Computed values

We ran DFT-r2SCAN on an O vacancy with added Cl near the Al2O3/Si(001) interface (d = 0.2 Å from interface 1 (upper Si(001)/a-Al2O3 interface) into amorphous Al2O3) (remark: one site in one model; one charge is only metastable; the same calculation in HSE06 missed its lab check) and found that its +1/0 CTL with respect to the VBM of Si is 0.95 eV. We ran DFT-HSE06 on interstitial oxygen near the interface between SiO2 and Si(111) (depth 0.7 Å in Si (interface 1), bonded to 2 Si in charge state 0 and to 2 Si in charge state -2) (remark: one site in one model; one charge is only metastable; its rebonding leaves an atom further out short of a bond; this method missed its lab check) and found that its 0/-1 CTL with respect to the VBM of Si is 3.58 eV, its E_CBM(Si) − ε(0/-1) is -2.45 eV, its (0/-1) charge transition level above the a-SiO2 VBM is 7.08 eV, its Ec − E(0/-1), amorphous SiO2 is 0.39 eV, its 0/-2 CTL with respect to the VBM of Si is 2.46 eV and its E_CBM(Si) − ε(0/-2) is -1.34 eV.